Q: What does r2SCAN give for neutral C in an interstitial position (C_i) in YCu3O4 (space group Pm-3n) (32 atoms per supercell)?
A: The density of states within about 0.4 eV of the Fermi level is 0.371 states/eV per atom.

Task: estimate the PBEsol result for a thin (110)-oriented layer of TaAu2Cu (with a thickness of about 8 Å).
Answer: lattice constant a 4.026 Å, lattice constant b 7.745 Å, mean distance to the nearest neighbour 2.667 Å and height between the outermost atoms 6.251 Å

Task: estimate the PET-MAD-S 1.6 (machine-learned potential) result for neutral antisite Sc on the Pd sublattice (Sc_Pd) in ScTiPd2 (space group P4/mmm) (32-atom cell, chemical potentials of the pure elements).
Answer: formation energy 1.76 eV

Task: estimate the SOGGA result for the (010) surface of MgPd3P (space group P21/m) (7.8 Å film).
Answer: work function 4.52 eV

Q: What does r2SCAN give for K4IBrCl2F4 (space group Amm2)?
A: The formation energy is -2.04 eV per atom.

Task: estimate the PBEsol result for Hg on the Bi site (Hg_Bi) in bismuth orthosilicate (space group I-43d) (site fraction 1/8) (remark: doubtful).
Answer: substitution energy 4.39 eV

Task: estimate the r2SCAN result for the (010) surface of Ba2SrReO6 (space group C2/m) (11.9 Å film).
Answer: work function 2.54 eV

Q: What does PBEsol give for Cs3Bi3S3Te2Se (space group Cm) (remark: doubtful)?
A: The mean electronic relative permittivity is 9.474 and the long-wavelength refractive index (mean over directions) is 3.078.

Q: What does vdW-DF3-opt1 give for Cr on the Ti site (Cr_Ti) in rock-salt titanium(IV) carbide (space group Fm-3m) (site fraction 1/16)?
A: The density of states within about 0.4 eV of the Fermi level is 0.293 states/eV per atom.

Task: estimate the PBEsol result for V substituting for Ta in Hf2TaMoSi2 (space group Pmc21) (1 in 4).
Answer: density of states within about 0.4 eV of the Fermi level 0.324 states/eV per atom

Task: estimate the HSE03 result for V2Sn3S10 (space group C2/m).
Answer: net magnetic moment 0.13 μB per atom

Q: What does r²SCAN-L give for a neutral O interstitial in MgAu6In (space group P-6m2) (24-atom cell)?
A: The density of states within about 0.4 eV of the Fermi level is 0.287 states/eV per atom.

Q: What does PBEsol give for Zn on the Al site (Zn_Al) (site 1 of 2) in ordered AlTa0.5Nb0.5O4 (space group Cm) (site fraction 1/8)?
A: The net spin moment of the cell is 1 μB and the largest spin moment on one atom is 0.247 μB.

Q: What does WC give for KHBr2 (space group I4/mcm)?
A: The elastic constant C44 is 5.55 GPa, the Poisson's ratio (Hill average) is 0.266, the longitudinal speed of sound in a polycrystal is 2.790 km/s, the transverse speed of sound in a polycrystal is 1.575 km/s and the elastic Debye temperature is 173.2 K.

Q: What does HSE06 give for the (110) facet of B27 titanium monosilicide (d_slab = 6.3 Å)?
A: The density of states within about 0.2 eV of the Fermi level is 0.432 states/eV per atom.

Q: What does r2SCAN give for C2Sn5Pb (space group Pmm2)?
A: The density is 6.651 g/cm³, the mean distance to the nearest neighbour is 2.218 Å, the lattice constant a is 3.777 Å, the lattice constant b is 8.346 Å, the lattice constant c is 6.531 Å and the mean distance from Pb to its nearest neighbour is 2.370 Å.

Task: estimate the r2SCAN result for Si on the P site (Si_P) in hexagonal bismuth orthophosphate (space group P3121) (site fraction 1/6).
Answer: lattice constant a 6.987 Å, lattice constant c 6.511 Å, mean distance from the doped site to its 4 nearest neighbours 1.631 Å and change in volume per atom 0.056 %

Task: estimate the r2SCAN result for the (101) facet of V5S4 (space group I4/m) (d_slab = 8.8 Å).
Answer: density of states within about 0.2 eV of the Fermi level 0.660 states/eV per atom

Task: estimate the HSE06 result for the (100) facet of ordered CdS0.6Te0.4 (space group Imm2) (d_slab = 6.5 Å).
Answer: calculated smallest direct gap 2.506 eV

Task: estimate the PBEsol result for the (110) surface of Co5Pt4 (space group I4/mmm) (11.1 Å film).
Answer: work function 5.26 eV

Task: estimate the r2SCAN result for the (11-20) facet of Pb2TaRuO6 (space group R-3) (d_slab = 11.3 Å).
Answer: mean distance to the nearest neighbour 2.050 Å, distance between the film's outermost nuclei 10.76 Å and shortest distance between two atoms 1.835 Å

Q: What does MS2 give for LiRhSe2 (space group P-3m1) (remark: doubtful: it includes the strain energy of another functional's geometry)?
A: The formation energy is -0.84 eV per atom.

Q: What does r²SCAN+rVV10 give for Sc4CSe3 (space group I4/mmm)?
A: The volume is 18.6 Å³ per atom.

Q: What does PBEsol+DMFT give for Li on the Ga site (Li_Ga) in Ti6Ga2As (space group P-62m) (25% Li substitution)?
A: The largest lasting moment of a d shell in the paramagnet is 0.246 μB and the largest instantaneous moment of a d shell is 1.681 μB.

Q: What does PET-MAD-S 1.6 (machine-learned potential) give for the (010) facet of In2Te (space group Cmcm) (d_slab = 12.9 Å)?
A: The surface energy is 0.37 J/m².

Q: What does r²SCAN+SOC give for Ta on the Ti site (Ta_Ti) in cubic titanium trialuminide (site fraction 1/8) (remark: doubtful: it includes the strain energy of another functional's geometry)?
A: The substitution energy is 0.86 eV.

Q: What does r2SCAN give for Ga on the Sn site (Ga_Sn) in Hf6MnSn2 (space group P-62m) (site fraction 1/6) (remark: doubtful)?
A: The substitution energy is -0.08 eV.

Q: What does r2SCAN give for WAl4 (space group Cm)?
A: The density of states within about 0.4 eV of the Fermi level is 0.305 states/eV per atom.

Q: What does MACE-MPA-0 (machine-learned potential) give for the (101) facet of Sc2Ge (space group P4/nmm) (d_slab = 10.6 Å)?
A: The surface energy is 1.36 J/m².

Q: What does PBEsol give for CoIr3Pt4Si4 (space group I-42m)?
A: The density of states within about 0.4 eV of the Fermi level is 0.591 states/eV per atom and the energy of mixing from CoPtSi and IrPtSi in the P4/nmm structure is 4.177 meV/atom.

Q: What does SevenNet-0 (machine-learned potential) give for HfTiPd (space group Pnma)?
A: The shear modulus (Hill average) is 8.93 GPa, the Young's modulus (Hill average) is 26.22 GPa, the highest zone-centre vibration of the computed cell is 213.7 cm⁻¹, the Poisson's ratio (Hill average) is 0.468, the longitudinal speed of sound in a polycrystal is 3.870 km/s and the transverse speed of sound in a polycrystal is 0.949 km/s.

Task: estimate the GW (G0W0 from r²SCAN) result for Ti on the Zn site (Ti_Zn) in sphalerite zinc telluride (site fraction 1/16) (remark: doubtful).
Answer: calculated widest gap near the Fermi level 1.502 eV
As measured, undoped ZnTe (cubic, F-43m) has a band gap of 2.2 eV (298 K).